Simulation summary

DFT (r2SCAN) run on GaAl2N3 [Cm] finished: lattice thermal conductivity along the c axis at 300 K (BTE, r2SCAN) = 116.51 W/m·K
r2SCAN+rVV10 run on MgHfN2 [R-3m], temperature: 300 finished: lattice thermal conductivity along the c axis at 300 K (BTE, r2SCAN) = 13.50 W/m·K
DFT (r2SCAN) run on Zn3BeS4 [I-42m], temperature: 300 finished: lattice thermal conductivity along the c axis at 300 K (BTE, r2SCAN) = 19.75 W/m·K, relative increase in r²SCAN κ_lat at T = 300 K on removing phonon-isotope scattering = 6.3 %
DFT (r2SCAN) run on Ba2InO3Cl [P4/nmm], temperature: 300 finished: lattice thermal conductivity along the c axis at 300 K (BTE, r2SCAN) = 0.93 W/m·K